Calculated properties

Within DFT (PBEsol), NaMg$_3$Pt$_2$Ga$_2$ in P3m1 is found to have a heat of formation of -0.53 eV/atom. PbSnTe$_2$ in Pmc2$_1$ was studied in r2SCAN+rVV10, where its heat of formation equals -0.36 eV/atom.